Computed values

transition-state theory on r2SCAN+rVV10 run on SiOₓ (amorphous, x = 1.75, cell formula Si40O70), one NH3 molecule, at one cell's bottleneck, in a ring of 8 Si and 8 O atoms, centred 2.12 Å from the nearest atom of the undisturbed glass, closest contact H to O 2.26 Å (remark: not checked against measurements; the glass is a bond-switching model; uncertain by an order of magnitude or more; a real film may be far more permeable) finished: log10 of the permeability in mol/(m s Pa) (that cell's, dilute gas, 200 °C) = -22.9, log10 of the permeability in mol/(m s Pa) (that cell's, dilute gas, 400 °C) = -20.6, log10 of the permeability in mol/(m s Pa) (that cell's, dilute gas, 900 °C) = -18.2
r2SCAN ΔSCF on r2SCAN+rVV10 geometries run on Mo(110)-(2×1)-O (θ = 1/2, 3-fold hollow sites), C atom (in C8H21N2Si; bonded to 2 H, N and C; one of 4 alike) of reacted SiH2(NEt2)2 (split into C8H21N2Si (on O) and H (on Mo)), coverage 0.55 × 10¹⁴ cm⁻² (remark: its lab check passed, but had no case like this; other products may be lower) finished: core-level C 1s binding energy (from the Fermi level, calibrated to one measured line) = 285.59 eV
PBEsol (partly with r2SCAN force constants) + T-matrix and Boltzmann transport run on C [Fd-3m, No. 227], substitutional Zn dopant, charge q = 0, 2S = 2, n_def = 1×10²⁰ cm⁻³, T = 300 K, BTE-RTA (remark: the same calculation in r2SCAN missed its lab check; leaves out scattering by the defect's spin or reorientation; rough, as its spin state depends on the k-points) finished: phonon frequency (below which 50% of the heat is carried) = 17 THz, phonon mean free path (below which 50% of the heat is carried) = 63 nm
ωB97M-V/SMD//B3LYP-D4 run on aqueous oxidation of the Si-Si bond of SiF3-SiH2CH3 (a cluster model of carbon-doped silicon) by HO2⁻, 3 extra explicit H2O, [etchant] = 1 M, multistep oxidation pathway (remark: this method missed its lab check; no saddle was found, so a constrained structure stands in for it) finished: Gibbs energy of the first transition state relative to the separated reactants (Si-O forms, 25 °C) = 19.4 kJ/mol
ωB97M-V//ωB97X-D3(BJ) run on gas-phase silylation Cu(dmap)2 + Si2H6 → Cu(SiH3)(dmap) + SiH3OCH(CH2N(CH3)2)(CH3), dmap: 1-dimethylamino-2-propoxide (remark: not checked against measurements) finished: activation enthalpy at 298 K (from separated reactants, doublet path) = 30.8 kJ/mol
r²SCAN run on amorphous In-Ga-Zn oxide (In:Ga:Zn = 5:1:6), 14 O atoms (those within 4 Å of the defect) at an O vacancy holding one H (charge +1; as H on metal; the missing O was bonded to 4 Zn; nearest metals Zn at 1.9 Å, Zn at 1.9 Å, Zn at 1.9 Å, Zn at 2.2 Å and Ga at 3.4 Å) (remark: not checked against measurements; a learned potential made the glass; without the cell's charged background, about 0.2 eV higher per unit of positive charge) finished: mean initial-state O 1s binding-energy shift (relative to the same atoms without the defect) = 0.05 eV
PBEsol on r2SCAN+rVV10 geometries run on polar Pca2_1 HfO2(001) slab between the (110) faces of two tungsten electrodes shorted together, 8 cation planes thick, bcc W strained to fit the film, abrupt single-domain model, polarization counted from cubic fluorite, with 1/2 O added and 1/2 H added for each outermost cation at its top interface, polarized toward the top interface (remark: not checked against measurements) finished: shift of the top interface's electron barrier from the stoichiometric interface's = -0.25 eV
r2SCAN+rVV10 run on (110)-oriented silicon in which every top surface atom carries one H atom, etch step Cl2(g) → Cl (held as an anion, near the surface but with no covalent bond to it) + Cl (on the site's neighbour Si), with the surface's Si-Si parted, and Si-H formed (the first reaction of Cl2 near the Si-Si chain bond of (*Si)(*SiH)2SiH), 1.25 nm² surface cell (remark: the path was followed in a higher electronic state) finished: change in the cell's outward dipole (with the products adsorbed, from the surface before the step) = -1.64 e Å
RPBE on r2SCAN geometries run on Nb2N [P-31m], dissolved Cd, rich limits set by the pure elements or spontaneous vacancies, ignoring other compounds (remark: not checked against measurements) finished: equilibrium activation energy of diffusion as an interstitial, from its most stable site (Nb-rich) = 5.74 eV, equilibrium activation energy of diffusion as an interstitial, from its most stable site (N-rich) = 6.96 eV
DD-r2SCAN run on GaN, complex formed by Li at an interstitial site and a Fe dopant on a Ga site, ground-state structure at each charge state q (remark: not checked against measurements) finished: transition level above valence band (+1/0) = 2.35 eV, pressure coefficient of the transition level's height above the valence band (+1/0) = 8 meV/GPa, pressure coefficient of the transition level's depth below the conduction band (+1/0) = 30 meV/GPa
r2SCAN on HSE06 geometries run on rutile GeO2 [P4_2/mnm, No. 136], complex formed by a Ga dopant on a Ge site and an Al dopant on a Ge site, charge -1, spin 1/2, about Cs symmetry, nucleus: O with 2 Ge at 1.86 to 1.87 Å and 1 Al at 1.88 Å, 2.67 Å from the atom with the most spin, mean of 2 alike finished: quadrupole coupling eQVzz/h of ¹⁷O = 5.85 MHz, net spin on the atom (in its Voronoi cell) = 0.037 electrons
RPBE + harmonic transition-state theory on rescaled r2SCAN geometries and vibrations run on NbC [Fm-3m, No. 225], interstitial F (F_{i}) diffusion, ground state F on a C site with the C atom pushed out, 1 bar each of HF and H2, dilute limit, no compound formation (remark: not checked against measurements; the defect's cell may have distorted, which slightly raises its energy; one saddle of the network is mostly a move of host atoms, with an assumed prefactor) finished: log10 of the permeability in atoms/(m s) (100 °C) = -71.2, log10 of the permeability in atoms/(m s) (400 °C) = -31.7, log10 of the permeability in atoms/(m s) (800 °C) = -13.4